{"formula": "In2PSb", "sg": "P3m1", "xc": "DFT-PBE", "elastic constant C44 [GPa]": 18.85, "Poisson's ratio (Hill average)": 0.287, "Vickers hardness (empirical estimate) [GPa]": 3.340, "longitudinal speed of sound in a polycrystal [km/s]": 3.821, "transverse speed of sound in a polycrystal [km/s]": 2.088, "elastic Debye temperature [K]": 220.0}
{"formula": "GeSi2C2Sn", "sg": "P3m1", "xc": "PET-MAD-S 1.6 (machine-learned potential)", "elastic constant C44 [GPa]": 77.93, "Poisson's ratio (Hill average)": 0.242, "Vickers hardness (empirical estimate) [GPa]": 11.69, "longitudinal speed of sound in a polycrystal [km/s]": 6.846, "transverse speed of sound in a polycrystal [km/s]": 3.995, "elastic Debye temperature [K]": 529.1}
{"formula": "Fe3Co10Ni", "sg": "P3m1", "xc": "MEAM (force field)", "elastic constant C44 [GPa]": 72.06}
{"formula": "BaMnCoAs2", "sg": "I-4m2", "xc": "SevenNet-l3i5 (machine-learned potential)", "elastic constant C44 [GPa]": 27.63}
{"formula": "Ga3Al2As3Sb2", "sg": "I-4m2", "xc": "SevenNet-0 (machine-learned potential)", "elastic constant C44 [GPa]": 23.95, "Poisson's ratio (Hill average)": 0.323, "Vickers hardness (empirical estimate) [GPa]": 3.048, "longitudinal speed of sound in a polycrystal [km/s]": 4.073, "transverse speed of sound in a polycrystal [km/s]": 2.082, "elastic Debye temperature [K]": 234.1}
{"formula": "V2MnCoSb2", "sg": "R3m", "xc": "PET-OMat-S (machine-learned potential)", "elastic constant C44 [GPa]": 71.32, "Poisson's ratio (Hill average)": 0.283, "longitudinal speed of sound in a polycrystal [km/s]": 5.090, "transverse speed of sound in a polycrystal [km/s]": 2.801, "elastic Debye temperature [K]": 365.2}
{"formula": "Cs4PBr", "sg": "R-3m", "xc": "PET-OMat-S (machine-learned potential)", "elastic constant C44 [GPa]": 4.23}
{"formula": "TaMoC2", "sg": "P-6m2", "xc": "PET-MAD-S 1.6 (machine-learned potential)", "elastic constant C44 [GPa]": 122.7, "Poisson's ratio (Hill average)": 0.235, "longitudinal speed of sound in a polycrystal [km/s]": 6.412, "transverse speed of sound in a polycrystal [km/s]": 3.772, "elastic Debye temperature [K]": 560.1}
{"formula": "SrCaPBr", "sg": "P4/mmm", "xc": "DFT-PBE", "remark": "doubtful", "elastic constant C44 [GPa]": 17.17, "Poisson's ratio (Hill average)": 0.248, "longitudinal speed of sound in a polycrystal [km/s]": 4.625, "transverse speed of sound in a polycrystal [km/s]": 2.679, "elastic Debye temperature [K]": 289.1}
{"formula": "Au6Cu", "sg": "R-3m", "xc": "EAM (force field)", "elastic constant C44 [GPa]": 20.89}
{"formula": "Li2BaMgAs2O8", "sg": "P-3", "xc": "MACE-MPA-0 (machine-learned potential)", "elastic constant C44 [GPa]": 47.50, "highest zone-centre vibration of the computed cell [cm⁻¹]": 807.7, "Poisson's ratio (Hill average)": 0.254, "longitudinal speed of sound in a polycrystal [km/s]": 5.819, "transverse speed of sound in a polycrystal [km/s]": 3.340, "elastic Debye temperature [K]": 476.1}
{"formula": "ZrSiC2", "sg": "P6_3mc", "xc": "SevenNet-l3i5 (machine-learned potential)", "elastic constant C44 [GPa]": 21.91, "Poisson's ratio (Hill average)": 0.359, "longitudinal speed of sound in a polycrystal [km/s]": 6.876, "transverse speed of sound in a polycrystal [km/s]": 3.225, "elastic Debye temperature [K]": 450.1}
{"formula": "RuCuAl4", "sg": "I422", "xc": "MACE-MPA-0 (machine-learned potential)", "elastic constant C44 [GPa]": 60.70, "Poisson's ratio (Hill average)": 0.297}
{"formula": "TaVWN3", "sg": "P-6", "xc": "PET-OMat-S (machine-learned potential)", "elastic constant C44 [GPa]": 134.1, "Poisson's ratio (Hill average)": 0.309}
{"formula": "TiNb2Mo2N5", "sg": "P3m1", "xc": "PET-OMat-S (machine-learned potential)", "elastic constant C44 [GPa]": 176.4, "Poisson's ratio (Hill average)": 0.251}
{"formula": "CuInSSe", "sg": "R3m", "xc": "DFT-PBE", "remark": "doubtful", "elastic constant C44 [GPa]": 13.23, "Poisson's ratio (Hill average)": 0.331, "longitudinal speed of sound in a polycrystal [km/s]": 3.844, "transverse speed of sound in a polycrystal [km/s]": 1.931, "elastic Debye temperature [K]": 225.2}
{"formula": "ScAlO3", "sg": "R-3", "experiment": "ScAlO3 (perovskite, Pnma): longitudinal speed of sound = 10.08 km/s (isotropic aggregate), transverse speed of sound = 5.72 km/s (isotropic aggregate value)", "xc": "MACE-MPA-0+D3(BJ) (machine-learned potential)", "elastic constant C44 [GPa]": 102.9, "highest zone-centre vibration of the computed cell [cm⁻¹]": 695.6, "Poisson's ratio (Hill average)": 0.289, "longitudinal speed of sound in a polycrystal [km/s]": 9.216, "transverse speed of sound in a polycrystal [km/s]": 5.018, "elastic Debye temperature [K]": 771.1}
{"formula": "Ta4Zn5", "sg": "I4/mmm", "xc": "PET-MAD-S 1.6 (machine-learned potential)", "elastic constant C44 [GPa]": 86.30, "Poisson's ratio (Hill average)": 0.302}
{"formula": "La4ZrSi2O12", "sg": "R-3", "xc": "MACE-MPA-0 (machine-learned potential)", "elastic constant C44 [GPa]": 47.14, "highest zone-centre vibration of the computed cell [cm⁻¹]": 751.1, "Poisson's ratio (Hill average)": 0.329, "longitudinal speed of sound in a polycrystal [km/s]": 6.220, "transverse speed of sound in a polycrystal [km/s]": 3.142, "elastic Debye temperature [K]": 457.9}
{"formula": "Au5CuSn6", "sg": "P-3m1", "xc": "SevenNet-l3i5 (machine-learned potential)", "elastic constant C44 [GPa]": 15.99, "Poisson's ratio (Hill average)": 0.401, "longitudinal speed of sound in a polycrystal [km/s]": 2.900, "transverse speed of sound in a polycrystal [km/s]": 1.181, "elastic Debye temperature [K]": 139.7}
{"formula": "ScGaO3", "sg": "R3c", "xc": "DFT-PBEsol", "elastic constant C44 [GPa]": 74.52, "Poisson's ratio (Hill average)": 0.318, "longitudinal speed of sound in a polycrystal [km/s]": 7.554, "transverse speed of sound in a polycrystal [km/s]": 3.903, "elastic Debye temperature [K]": 592.8}
{"formula": "Zr2PdZn", "sg": "P4/mmm", "xc": "PET-OMat-S (machine-learned potential)", "elastic constant C44 [GPa]": 41.92, "Poisson's ratio (Hill average)": 0.395, "longitudinal speed of sound in a polycrystal [km/s]": 4.357, "transverse speed of sound in a polycrystal [km/s]": 1.818, "elastic Debye temperature [K]": 230.7}
{"formula": "MgHg3Zn4S8", "sg": "R3m", "xc": "PET-OMAD-S (machine-learned potential)", "elastic constant C44 [GPa]": 20.31, "highest zone-centre vibration of the computed cell [cm⁻¹]": 358.4, "energy of mixing from HgZnS2 and MgZnS2 in the R3m structure [meV/atom]": -0.600, "Poisson's ratio (Hill average)": 0.343, "longitudinal speed of sound in a polycrystal [km/s]": 4.189, "transverse speed of sound in a polycrystal [km/s]": 2.049}
{"formula": "CoAgCu", "sg": "I4mm", "xc": "MACE-MPA-0 (machine-learned potential)", "elastic constant C44 [GPa]": 72.44, "Poisson's ratio (Hill average)": 0.325, "longitudinal speed of sound in a polycrystal [km/s]": 4.442, "transverse speed of sound in a polycrystal [km/s]": 2.264, "elastic Debye temperature [K]": 315.6}
{"formula": "GaAlS3", "sg": "R3c", "xc": "PET-OMat-S (machine-learned potential)", "elastic constant C44 [GPa]": 27.84, "Poisson's ratio (Hill average)": 0.315, "longitudinal speed of sound in a polycrystal [km/s]": 6.282, "transverse speed of sound in a polycrystal [km/s]": 3.264, "elastic Debye temperature [K]": 414.1}
{"formula": "Pb4SnSe3Te2", "sg": "R3m", "xc": "MACE-MPA-0 (machine-learned potential)", "elastic constant C44 [GPa]": 31.16}
{"formula": "InAlO3", "sg": "R3c", "xc": "SevenNet-l3i5+D3(BJ) (machine-learned potential)", "elastic constant C44 [GPa]": 89.83, "highest zone-centre vibration of the computed cell [cm⁻¹]": 689.3, "Poisson's ratio (Hill average)": 0.264, "longitudinal speed of sound in a polycrystal [km/s]": 7.051, "transverse speed of sound in a polycrystal [km/s]": 3.993, "elastic Debye temperature [K]": 607.0}
{"formula": "ilmenite zinc tin trioxide", "xc": "DFT-PBE", "elastic constant C44 [GPa]": 18.75}
{"formula": "lithium gallium disulfide", "sg": "P-3m1", "xc": "PET-OMAD-S (machine-learned potential)", "elastic constant C44 [GPa]": 25.09, "Poisson's ratio (Hill average)": 0.265, "longitudinal speed of sound in a polycrystal [km/s]": 5.648, "transverse speed of sound in a polycrystal [km/s]": 3.193, "elastic Debye temperature [K]": 417.8}
{"formula": "LiAgTaNbO6", "sg": "R3", "xc": "SevenNet-l3i5 (machine-learned potential)", "elastic constant C44 [GPa]": 22.61, "highest zone-centre vibration of the computed cell [cm⁻¹]": 867.8, "energy of mixing from Li2TaNbO6 and Ag2TaNbO6 in the R3 structure [meV/atom]": 17.78, "Poisson's ratio (Hill average)": 0.330, "longitudinal speed of sound in a polycrystal [km/s]": 4.522, "transverse speed of sound in a polycrystal [km/s]": 2.278}
{"formula": "Sn2Si3Ge5", "sg": "R3m", "xc": "GFN1-xTB (tight binding)", "elastic constant C44 [GPa]": 25.62, "Poisson's ratio (Hill average)": 0.307, "Vickers hardness (empirical estimate) [GPa]": 4.560}
{"formula": "Cd5SSe2Te2", "sg": "R3m", "xc": "Stillinger-Weber (force field)", "elastic constant C44 [GPa]": 24.55, "Poisson's ratio (Hill average)": 0.274, "longitudinal speed of sound in a polycrystal [km/s]": 3.830, "transverse speed of sound in a polycrystal [km/s]": 2.136, "elastic Debye temperature [K]": 229.2}